Re (P63/mmc), Cr on Re's site at the I2 stacking fault on (0001) / DFT-r2SCAN / magnetic moment of Cr at the site nearest the fault plane 1.88 μB / local magnetic moment on Cr in the bulk-like region away from the fault 2.19 μB
hafnium(III) nitride (HfN) (#225), vacancy-mediated migration of chromium, substitutional on the Hf site, paired with V_Hf / RPBE on r2SCAN geometries / transition-state chromium magnetic moment 2.06 μB
ZrSi2 (Cmcm), Cr on Zr's site / RPBE on r2SCAN geometries / magnetic moment on the Cr atom 2.45 μB
tantalum heminitride (Ta2N) (#162), vacancy-mediated migration of chromium, substitutional on the Ta site, paired with V_Ta / PBEsol on r2SCAN geometries / magnetic moment of the chromium atom in the minimum-energy configuration 0.91 μB
ditungsten nitride (W2N) (#141), chromium dopant on a tungsten site / PBEsol on r2SCAN geometries / magnetic moment on the Cr atom 1.60 μB